r2SCAN run on SmCoGa5 in P4/mmm finished: formation energy = -0.45 eV per atom
r²SCAN+rVV10 run on GaVCl3 in R3c finished: density = 3.34 g/cm³, energy above competing phases = 125 meV/atom, cohesive energy = 3.68 eV/atom
a fit to the RPA's screening (on r²SCAN's bands) run on ScGaO3 in P63cm finished: inverse range of the screening = 1.45 Å⁻¹
r2SCAN run on Mn2FeN3 in C2/c finished: formation energy = -0.42 eV per atom